crystal & case & method & remark & short lattice constant of the pseudocubic cell [Å] & intermediate-length cell edge in the pseudocubic setting [Å] & longest edge of the pseudocubic cell [Å] \\
\hline
polar orthorhombic (Pca21) Hf0.5Zr0.5O2 with Ti on 12.5% of the cation sites & clamped to the polar phase's (111) plane at +2% biaxial strain, in its own lowest orientation, one quasi-random Hf14Zr14Ti4O64 cell & LDA & not checked against measurements & 4.984 & 5.017 & 5.237 \\
La-doped tetragonal (P42/nmc) Hf0.25Zr0.75O2 with La on 12.5% of cation sites and compensating vacancies on 3.12% of O sites & zero stress, one Zr21Hf7La4O62 special quasirandom structure (SQS) & HSE06 & not checked against measurements; the tetragonal cell is distorted, and is tetragonal only on average & 5.166 & 5.180 & 5.184 \\
Na-doped tetragonal (P42/nmc) Hf0.5Zr0.5O2 with Na on 6.25% of cation sites and compensating vacancies on 4.69% of O sites & zero stress, one Hf15Zr15Na2O61 special quasirandom structure (SQS) & r2SCAN & not checked against measurements; the tetragonal cell is distorted, and is tetragonal only on average & 5.110 & 5.116 & 5.139 \\
antipolar orthorhombic (Pbca) HfO2 doped with 12.5 cat.% Tb, charge-compensated by oxygen vacancies on 3.12% of the O sites & zero stress, one Hf28Tb4O62 special quasirandom structure (SQS) & r2SCAN & not checked against measurements & 5.061 & 5.129 & 5.262 \\
monoclinic Hf0.5Zr0.5O2 of space group P21/c doped with Al (6.25% of cation sites) and Ti (3.12% of cation sites), compensated by vacancies on 1.56% of O sites & zero stress, one Zr15Hf14Al2TiO63 special quasirandom structure (SQS) & r2SCAN & not checked against measurements & 5.122 & 5.145 & 5.325 \\
polar orthorhombic (Pca21) ZrO2 with Zn on 3.12% of the cation sites and compensating vacancies on 1.56% of the O sites & clamped to the polar phase's (111) plane at -2% biaxial strain, in its own lowest orientation, one quasi-random Zr31ZnO63 cell & PBEsol & not checked against measurements & 5.019 & 5.050 & 5.210 \\
antipolar o-ZrO2 (Pbca) with 6.25% of cation sites occupied by La and 6.25% by Nb & -2% biaxial strain relative to the polar phase's (001) plane, lowest-energy orientation for this phase, one Zr28La2Nb2O64 SQS cell & r2SCAN+rVV10 & not checked against measurements & 4.995 & 5.187 & 5.283 \\
antipolar orthorhombic (Pbca) Hf0.5Zr0.5O2 with Sr on 3.12% of the cation sites and compensating vacancies on 1.56% of the O sites & clamped to the polar phase's (001) plane at +3% biaxial strain, in its own lowest orientation, one quasi-random Zr16Hf15SrO63 cell & r2SCAN+rVV10 & not checked against measurements & 4.907 & 5.197 & 5.420 \\
antipolar orthorhombic (Pbca) HfO2 doped with 6.25 cat.% Sr, charge-compensated by oxygen vacancies on 3.12% of the O sites & -2% biaxial strain relative to the polar phase's (001) plane, lowest-energy orientation for this phase, one Hf30Sr2O62 SQS cell & PBEsol & not checked against measurements & 4.922 & 5.149 & 5.248 \\
monoclinic Hf0.5Zr0.5O2, space group P21/c, with Sc on 12.5% and Mo on 6.25% of cation sites & zero stress, one Hf13Zr13Sc4Mo2O64 special quasirandom structure (SQS) & LDA & not checked against measurements & 5.044 & 5.143 & 5.196 \\